Computed values

compound  system  theory  remark  result
bilayer of GaSe-type Ga2SSe (Se-Ga-Ga-S from the bottom) on GaS in AbbA AccA stacking  stacking listed bottom to top, anions in uppercase, layers strained to a common in-plane lattice constant  optB86b-vdW  not checked against measurements; sensitive to the choice of valence shells  total energy relative to AbbA BaaB stacking 62.33 meV per unit cell; interlayer distance between facing atomic planes 3.789 angstrom
bilayer of GaSe-type Ga2SSe (Se-Ga-Ga-S from the bottom) on GaSe-type Ga2SSe (S-Ga-Ga-Se from the bottom) with its upper layer shifted 1/6 of the cell's long diagonal from AbbA AccA stacking  sites lettered from the bottom, anions in capitals, AbbA BaaB is at 1/3  r²SCAN+rVV10  not checked against measurements  total energy relative to AbbA BaaB stacking 38.13 meV per unit cell; interlayer distance between facing atomic planes 3.681 angstrom
an antiparallel bilayer of GaSe-type AlS on GaS in AbbA CbbC stacking  sites lettered from the bottom, anions in capitals, strained to a common lattice  HSE06-D3(BJ) on r²SCAN+rVV10 geometries  not checked against measurements; sensitive to the layer spacing, which this method didn't relax  total energy relative to AbbA BaaB stacking 1.27 meV per unit cell
bilayer of GaSe-type GaInS2 (S-In-Ga-S from the bottom) on GaSe with its upper layer shifted 7/12 of the cell's long diagonal from AbbA AccA stacking  sites lettered from the bottom, anions in capitals, strained to a common lattice, AbbA BaaB is at 1/3  r²SCAN+rVV10  not checked against measurements  total energy relative to AbbA BaaB stacking 11.27 meV per unit cell; interlayer distance between facing atomic planes 3.259 angstrom; potential step (top vacuum minus bottom vacuum) 339.6 mV